- WMoSe4 (tungsten molybdenum selenide) (P-6m2), +3% biaxial strain in the (0001) plane: DFT-LDA volume 20.4 Å³ per atom
- matlockite-type SrFBr (P4/nmm): DFT-LDA (remark: doubtful) hole mass (harmonic mean over directions) 1.019 m_e
- GaSbSTe2, freestanding sheet: HSE06 hybrid DFT calculated smallest direct gap 1.209 eV
- Sr2ZrSnO6 (P4mm): DFT (PBEsol) calculated band gap 2.68 eV